Calculated properties

MoH2(EtCp)2 adsorbed on Mo(110) / detailed balance with unit sticking on RPBE//rev-vdW-DF2 (remark: the same calculation in rev-vdW-DF2 missed its lab check on binding energies) / log10 of the thermal desorption rate constant k_des in s⁻¹ at 200 °C: -6.1 / log10 of the thermal desorption rate constant k_des in s⁻¹ at 300 °C: -1.9 / log10 of the thermal desorption rate constant k_des in s⁻¹ at 400 °C: 1.1
CH3I adsorbed on N-terminated ε-TaN(10-11) / detailed balance with unit sticking on r2SCAN+rVV10//rev-vdW-DF2 (remark: the same calculation in rev-vdW-DF2 missed its lab check on binding energies) / log10 of the thermal desorption rate constant k_des in s⁻¹ at 200 °C: -1.6 / log10 of the thermal desorption rate constant k_des in s⁻¹ at 300 °C: 1.3 / log10 of the thermal desorption rate constant k_des in s⁻¹ at 400 °C: 3.3
MoCl5 adsorbed on Si-terminated hexagonal MoSi2(10-11) / detailed balance with unit sticking on optB88-vdW//rev-vdW-DF2 (remark: the same calculation in rev-vdW-DF2 missed its lab check on binding energies; the surface itself rearranges) / log10 of the thermal desorption rate constant k_des in s⁻¹ at 200 °C: -12.1 / log10 of the thermal desorption rate constant k_des in s⁻¹ at 300 °C: -6.7 / log10 of the thermal desorption rate constant k_des in s⁻¹ at 400 °C: -3.0
adsorbed C2H4 on Si-terminated C54-TiSi2(111) / detailed balance with unit sticking on optB88-vdW//rev-vdW-DF2 (remark: the same calculation in rev-vdW-DF2 missed its lab check on binding energies) / log10 of the thermal desorption rate constant k_des in s⁻¹ at 200 °C: 9.3 / log10 of the thermal desorption rate constant k_des in s⁻¹ at 300 °C: 10.6 / log10 of the thermal desorption rate constant k_des in s⁻¹ at 400 °C: 11.5
CH3CHCHC(CH3)O on the Co/Si-terminated (110) surface of CoSi2 / detailed balance with unit sticking on r2SCAN+rVV10//rev-vdW-DF2 (remark: the same calculation in rev-vdW-DF2 missed its lab check on binding energies) / log10 of the thermal desorption rate constant k_des in s⁻¹ at 200 °C: -5.6 / log10 of the thermal desorption rate constant k_des in s⁻¹ at 300 °C: -1.2 / log10 of the thermal desorption rate constant k_des in s⁻¹ at 400 °C: 1.8
CH3CH(CH3)NCH2 on the Al/Co-terminated (110) surface of CoAl / detailed balance with unit sticking on rev-vdW-DF2 (remark: this method missed its lab check on binding energies) / log10 of the thermal desorption rate constant k_des in s⁻¹ at 200 °C: -3.8 / log10 of the thermal desorption rate constant k_des in s⁻¹ at 300 °C: 0.1 / log10 of the thermal desorption rate constant k_des in s⁻¹ at 400 °C: 2.8
surface-bound Si2Cl6 on silicon-terminated NbSi2(10-12) / detailed balance with unit sticking on r2SCAN+rVV10//rev-vdW-DF2 (remark: the same calculation in rev-vdW-DF2 missed its lab check on binding energies) / log10 of the thermal desorption rate constant k_des in s⁻¹ at 200 °C: 11.9 / log10 of the thermal desorption rate constant k_des in s⁻¹ at 300 °C: 12.7 / log10 of the thermal desorption rate constant k_des in s⁻¹ at 400 °C: 13.3
Ir(C2H4)2Cp adsorbed on Ir(211) / detailed balance with unit sticking on RPBE//rev-vdW-DF2 (remark: the same calculation in rev-vdW-DF2 missed its lab check on binding energies; some starts fell apart, so it may be short-lived) / log10 of the thermal desorption rate constant k_des in s⁻¹ at 200 °C: 10.0 / log10 of the thermal desorption rate constant k_des in s⁻¹ at 300 °C: 11.8 / log10 of the thermal desorption rate constant k_des in s⁻¹ at 400 °C: 13.0
adsorbed CHCOH on Ru(10-11) / detailed balance with unit sticking on r2SCAN+rVV10//rev-vdW-DF2 (remark: the same calculation in rev-vdW-DF2 missed its lab check on binding energies) / log10 of the thermal desorption rate constant k_des in s⁻¹ at 200 °C: -26.8 / log10 of the thermal desorption rate constant k_des in s⁻¹ at 300 °C: -19.0 / log10 of the thermal desorption rate constant k_des in s⁻¹ at 400 °C: -13.6
AlH2I adsorbed on Al-terminated θ-CuAl2(001) / detailed balance with unit sticking on rev-vdW-DF2 (remark: this method missed its lab check on binding energies) / log10 of the thermal desorption rate constant k_des in s⁻¹ at 200 °C: -2.4 / log10 of the thermal desorption rate constant k_des in s⁻¹ at 300 °C: 1.0 / log10 of the thermal desorption rate constant k_des in s⁻¹ at 400 °C: 3.4
SiH3OC(CH3)(CHC(CH3)(O)) adsorbed on Co(0001) / detailed balance with unit sticking on r2SCAN+rVV10//rev-vdW-DF2 (remark: the same calculation in rev-vdW-DF2 missed its lab check on binding energies; a lower, chelated state may have been missed; some starts fell apart, so it may be short-lived) / log10 of the thermal desorption rate constant k_des in s⁻¹ at 200 °C: 4.9 / log10 of the thermal desorption rate constant k_des in s⁻¹ at 300 °C: 7.0 / log10 of the thermal desorption rate constant k_des in s⁻¹ at 400 °C: 8.4
AlBrI2 on Al-terminated gamma-TiAl(110) / detailed balance with unit sticking on optB88-vdW//rev-vdW-DF2 (remark: the same calculation in rev-vdW-DF2 missed its lab check on binding energies; some starts fell apart, so it may be short-lived) / log10 of the thermal desorption rate constant k_des in s⁻¹ at 200 °C: -5.5 / log10 of the thermal desorption rate constant k_des in s⁻¹ at 300 °C: -1.5 / log10 of the thermal desorption rate constant k_des in s⁻¹ at 400 °C: 1.2
Pt(CH3)3Cp adsorbed on Si-terminated PtSi(011) (axes b < a < c) / detailed balance with unit sticking on r2SCAN+rVV10//rev-vdW-DF2 (remark: the same calculation in rev-vdW-DF2 missed its lab check on binding energies) / log10 of the thermal desorption rate constant k_des in s⁻¹ at 200 °C: 7.2 / log10 of the thermal desorption rate constant k_des in s⁻¹ at 300 °C: 9.0 / log10 of the thermal desorption rate constant k_des in s⁻¹ at 400 °C: 10.2
Mo/N-terminated β-Mo2N(001) with adsorbed HCN / detailed balance with unit sticking on RPBE//rev-vdW-DF2 (remark: the same calculation in rev-vdW-DF2 missed its lab check on binding energies) / log10 of the thermal desorption rate constant k_des in s⁻¹ at 200 °C: 1.0 / log10 of the thermal desorption rate constant k_des in s⁻¹ at 300 °C: 3.7 / log10 of the thermal desorption rate constant k_des in s⁻¹ at 400 °C: 5.6
Al(C2H5)2F on the Al/Ir-terminated (110) surface of IrAl / detailed balance with unit sticking on r2SCAN+rVV10//rev-vdW-DF2 (remark: the same calculation in rev-vdW-DF2 missed its lab check on binding energies) / log10 of the thermal desorption rate constant k_des in s⁻¹ at 200 °C: -7.9 / log10 of the thermal desorption rate constant k_des in s⁻¹ at 300 °C: -3.1 / log10 of the thermal desorption rate constant k_des in s⁻¹ at 400 °C: 0.2
Si3H8 adsorbed on Ru/Si-terminated CsCl-type RuSi(110) / detailed balance with unit sticking on RPBE//rev-vdW-DF2 (remark: the same calculation in rev-vdW-DF2 missed its lab check on binding energies; an adsorbate has partly split) / log10 of the thermal desorption rate constant k_des in s⁻¹ at 200 °C: -5.0 / log10 of the thermal desorption rate constant k_des in s⁻¹ at 300 °C: -0.7 / log10 of the thermal desorption rate constant k_des in s⁻¹ at 400 °C: 2.2
SiH3OCH(CH2N(CH3)2)(CH3)(ad) on the copper (111) crystal face / detailed balance with unit sticking on optB88-vdW//rev-vdW-DF2 (remark: the same calculation in rev-vdW-DF2 missed its lab check on binding energies; some starts fell apart, so it may be short-lived) / log10 of the thermal desorption rate constant k_des in s⁻¹ at 200 °C: 8.7 / log10 of the thermal desorption rate constant k_des in s⁻¹ at 300 °C: 10.0 / log10 of the thermal desorption rate constant k_des in s⁻¹ at 400 °C: 10.9
SiCl3CH3 adsorbed on Si-terminated Mo3Si(110) / detailed balance with unit sticking on rev-vdW-DF2 (remark: this method missed its lab check on binding energies) / log10 of the thermal desorption rate constant k_des in s⁻¹ at 200 °C: 11.6 / log10 of the thermal desorption rate constant k_des in s⁻¹ at 300 °C: 12.3 / log10 of the thermal desorption rate constant k_des in s⁻¹ at 400 °C: 12.8
CH3CCH on the Al/Sc-terminated (111) surface of Al3Sc / detailed balance with unit sticking on optB88-vdW//rev-vdW-DF2 (remark: the same calculation in rev-vdW-DF2 missed its lab check on binding energies) / log10 of the thermal desorption rate constant k_des in s⁻¹ at 200 °C: -6.1 / log10 of the thermal desorption rate constant k_des in s⁻¹ at 300 °C: -2.1 / log10 of the thermal desorption rate constant k_des in s⁻¹ at 400 °C: 0.7
SiH4 on the Ni/Si-terminated (111) surface of NiSi / detailed balance with unit sticking on r2SCAN+rVV10//rev-vdW-DF2 (remark: the same calculation in rev-vdW-DF2 missed its lab check on binding energies) / log10 of the thermal desorption rate constant k_des in s⁻¹ at 200 °C: 11.2 / log10 of the thermal desorption rate constant k_des in s⁻¹ at 300 °C: 11.5 / log10 of the thermal desorption rate constant k_des in s⁻¹ at 400 °C: 11.7
SiCl3CH2CHCH2 adsorbed on δ-Ni2Si(100) (b < a < c setting) with Ni termination / detailed balance with unit sticking on optB88-vdW//rev-vdW-DF2 (remark: the same calculation in rev-vdW-DF2 missed its lab check on binding energies) / log10 of the thermal desorption rate constant k_des in s⁻¹ at 200 °C: 0.9 / log10 of the thermal desorption rate constant k_des in s⁻¹ at 300 °C: 4.0 / log10 of the thermal desorption rate constant k_des in s⁻¹ at 400 °C: 6.1
surface-bound AlBr3 on aluminum-terminated Al3Ta(110) / detailed balance with unit sticking on rev-vdW-DF2 (remark: this method missed its lab check on binding energies) / log10 of the thermal desorption rate constant k_des in s⁻¹ at 200 °C: -8.3 / log10 of the thermal desorption rate constant k_des in s⁻¹ at 300 °C: -4.0 / log10 of the thermal desorption rate constant k_des in s⁻¹ at 400 °C: -1.0
surface-bound Al(CH3)F2 on aluminum-terminated RuAl(100) / detailed balance with unit sticking on optB88-vdW//rev-vdW-DF2 (remark: the same calculation in rev-vdW-DF2 missed its lab check on binding energies) / log10 of the thermal desorption rate constant k_des in s⁻¹ at 200 °C: -7.8 / log10 of the thermal desorption rate constant k_des in s⁻¹ at 300 °C: -3.4 / log10 of the thermal desorption rate constant k_des in s⁻¹ at 400 °C: -0.2
adsorbed AlH3 on Ni(111) / detailed balance with unit sticking on rev-vdW-DF2 (remark: this method missed its lab check on binding energies) / log10 of the thermal desorption rate constant k_des in s⁻¹ at 200 °C: -9.8 / log10 of the thermal desorption rate constant k_des in s⁻¹ at 300 °C: -5.3 / log10 of the thermal desorption rate constant k_des in s⁻¹ at 400 °C: -2.1
AlH2(dmap) adsorbed on Al/Ni-terminated NiAl(110), dmap: 1-dimethylamino-2-propoxide / detailed balance with unit sticking on optB88-vdW//rev-vdW-DF2 (remark: the same calculation in rev-vdW-DF2 missed its lab check on binding energies) / log10 of the thermal desorption rate constant k_des in s⁻¹ at 200 °C: -4.3 / log10 of the thermal desorption rate constant k_des in s⁻¹ at 300 °C: -0.5 / log10 of the thermal desorption rate constant k_des in s⁻¹ at 400 °C: 2.2
adsorbed SiBrCl3 on Si-terminated tetragonal WSi2(112) / detailed balance with unit sticking on optB88-vdW//rev-vdW-DF2 (remark: the same calculation in rev-vdW-DF2 missed its lab check on binding energies) / log10 of the thermal desorption rate constant k_des in s⁻¹ at 200 °C: 11.2 / log10 of the thermal desorption rate constant k_des in s⁻¹ at 300 °C: 12.0 / log10 of the thermal desorption rate constant k_des in s⁻¹ at 400 °C: 12.6
Rh(MeCp)(chd) adsorbed on Rh(111), chd: 1,3-cyclohexadiene / detailed balance with unit sticking on r2SCAN+rVV10//rev-vdW-DF2 (remark: the same calculation in rev-vdW-DF2 missed its lab check on binding energies; the slab's lower magnetic state isn't used) / log10 of the thermal desorption rate constant k_des in s⁻¹ at 200 °C: -1.1 / log10 of the thermal desorption rate constant k_des in s⁻¹ at 300 °C: 2.1 / log10 of the thermal desorption rate constant k_des in s⁻¹ at 400 °C: 4.3